Calculated properties

| Formula | Symmetry | Method | Remark | Calculated minimum direct band gap [eV] | measured |
|---|---|---|---|---|---|
| Cs2Cu(SH)S | C2/m | HSE | - | 2.46 | - |
| A-type europia | - | r²SCAN | - | 0.19 | Eu2O3 (cubic, Ia-3): band gap = 4.3 eV |
| HgHf2TiS6 | R-3 | HSE | - | 1.30 | - |
| AcOCl | P4/nmm | HSE | - | 5.82 | - |
| Al2GeSe4 | P1 | HSE | - | 2.64 | - |
| cesium tetrachlorozincate | P2$_{1}$/m | HSE | - | 6.03 | - |
| Dy$_{5}$Na$_{3}$Cl$_{18}$ | Pm | r²SCAN | 4f levels left out | 4.02 | - |
| CeAsH | P6$_{3}$/mmc | HSE | - | 0.84 | - |
| indium antimonate | P2$_{1}$/c | HSE | - | 2.45 | - |
| AlNaS$_{2}$ | P3m1 | r²SCAN+rVV10 | - | 1.11 | - |
| half-Heusler HfPtGe | F-43m | HSE | - | 2.07 | - |
| Cs2NaTlF6 | Fm-3m | HSE | - | 5.52 | - |